With r2SCAN, we obtain for Y2RhIr3Ge4 (P-4m2) a mean Bader atomic volume of yttrium of 15.1 Å^3, a mean Bader atomic volume of rhodium of 18.8 Å^3, a mean Bader atomic volume of iridium of 23.1 Å^3 and a mean Bader atomic volume of germanium of 14.7 Å^3.
Calculations on Rb2ThCl8 (C2/m) with r²SCAN+rVV10 yield a mean Bader atomic volume of rubidium of 28.9 Å^3, a mean Bader atomic volume of thorium of 20.2 Å^3 and a mean Bader atomic volume of chlorine of 34.4 Å^3.
With r2SCAN, we obtain for ScZr2Cu3 (P4/mmm) a mean Bader atomic volume of scandium of 11.6 Å^3, a mean Bader atomic volume of zirconium of 15.9 Å^3 and a mean Bader atomic volume of copper of 20.0 Å^3.
With r2SCAN, we obtain for Sr4Pd3Ag (Pmm2) a mean Bader atomic volume of strontium of 21.4 Å^3, a mean Bader atomic volume of palladium of 35.0 Å^3 and a mean Bader atomic volume of silver of 34.8 Å^3.
With r2SCAN, we obtain for Ir5Ga3 (Cmmm) a mean Bader atomic volume of iridium of 16.7 Å^3 and a mean Bader atomic volume of gallium of 9.8 Å^3.
Calculations on Sc4PbC2S (P-6m2) with r2SCAN yield a mean Bader atomic volume of scandium of 10.4 Å^3, a mean Bader atomic volume of lead of 34.6 Å^3, a mean Bader atomic volume of carbon of 18.5 Å^3 and a mean Bader atomic volume of sulfur of 23.3 Å^3.
With r2SCAN, we obtain for CaMg2Au (Cmcm) a mean Bader atomic volume of calcium of 16.0 Å^3, a mean Bader atomic volume of magnesium of 14.6 Å^3 and a mean Bader atomic volume of gold of 50.1 Å^3.
Calculations on Ag2HgTeBr2 (Cmc21) with r²SCAN+rVV10 yield a mean Bader atomic volume of silver of 22.2 Å^3, a mean Bader atomic volume of mercury of 26.0 Å^3, a mean Bader atomic volume of tellurium of 33.6 Å^3 and a mean Bader atomic volume of bromine of 31.8 Å^3.
With r²SCAN+rVV10, we obtain for Y4GeTe3 (I4/mmm) a mean Bader atomic volume of yttrium of 17.0 Å^3, a mean Bader atomic volume of germanium of 37.6 Å^3 and a mean Bader atomic volume of tellurium of 40.0 Å^3.
Calculations on SrCuAuGe2 (I-4m2) with r2SCAN yield a mean Bader atomic volume of strontium of 18.3 Å^3, a mean Bader atomic volume of copper of 15.8 Å^3, a mean Bader atomic volume of gold of 24.1 Å^3 and a mean Bader atomic volume of germanium of 20.8 Å^3.
Calculations on Pd5TlTe (P4/mmm) with r2SCAN yield a mean Bader atomic volume of palladium of 17.4 Å^3, a mean Bader atomic volume of thallium of 17.7 Å^3 and a mean Bader atomic volume of tellurium of 20.4 Å^3.
Calculations on Cu6Zn5Ge (P2/m) with r2SCAN yield a mean Bader atomic volume of copper of 12.5 Å^3, a mean Bader atomic volume of zinc of 12.3 Å^3 and a mean Bader atomic volume of germanium of 15.6 Å^3.
Calculations on Ra4Hf3S10 (I4/mmm) with r²SCAN+rVV10 yield a mean Bader atomic volume of radium of 30.6 Å^3, a mean Bader atomic volume of hafnium of 11.9 Å^3 and a mean Bader atomic volume of sulfur of 29.1 Å^3.
With r2SCAN, we obtain for NaB15 (I212121) a mean Bader atomic volume of sodium of 7.3 Å^3 and a mean Bader atomic volume of boron of 7.6 Å^3.
Calculations on C12H16O2 (P21/c) with r²SCAN+rVV10 yield a mean Bader atomic volume of carbon of 7.9 Å^3, a mean Bader atomic volume of hydrogen of 6.2 Å^3 and a mean Bader atomic volume of oxygen of 17.5 Å^3.
Calculations on CsIn7S9 (Pmmn) with r²SCAN+rVV10 yield a mean Bader atomic volume of cesium of 37.4 Å^3, a mean Bader atomic volume of indium of 19.3 Å^3 and a mean Bader atomic volume of sulfur of 29.4 Å^3.